Calculated properties

| formula | symmetry | case | method | result |
|---|---|---|---|---|
| CaMgCd₂Al₂ | No. 164 | on the lattice of CaMgZn2Al2 | LDA | N(E) within ~0.2 eV of E_F 0.345 states/eV per atom |
| FeCo₇ | No. 47 | - | PBEsol | N(E) within ~0.2 eV of E_F 1.048 states/eV per atom; spin polarisation of the electronic states near the Fermi level -67.14 %; maximum site-projected spin moment 2.469 μ_B; energy relative to the Fm-3m phase 4.87 meV per atom |
| VNb3Mo3Al | R3 | - | r2SCAN | N(E) within ~0.2 eV of E_F 0.668 states/eV per atom |
| Fe3As | P63/mmc | spins parallel | PBEsol+SOC | N(E) within ~0.2 eV of E_F 0.974 states/eV per atom; maximum site-projected spin moment 2.013 μ_B; largest orbital moment magnitude on any atom 0.048 μ_B |